When ZrOSe(100) (P4/nmm, tetragonal) (5.5-Å-thick slab) is calculated with HSE06@PBE, the calculated Eg is 1.82 eV.
Measurements on In0.5Al0.5P (alloy, F-43m) find a smallest direct gap of 2.61 eV (film, 6e+17 carriers per cm³, p-type cladding layer in laser structure, photoreflectance). We ran GGA-PBEsol on CuPt-type In₀.₅Al₀.₅P(112̄0) (4.0-Å-thick slab) and found that its calculated Eg is 1.96 eV.
Experiment gives bulk SrCl2 (Fm-3m) a band gap of 7.5 eV. When the (110) surface of fluorite-type SrCl2 (Fm-3m) (22.0 Å film) is calculated with GGA-PBEsol, the calculated Eg is 4.68 eV.
When the (110) surface of zinc-blende HfC (F-43m) (7.1 Å film) is calculated with HSE06@PBE, the calculated Eg is 1.03 eV.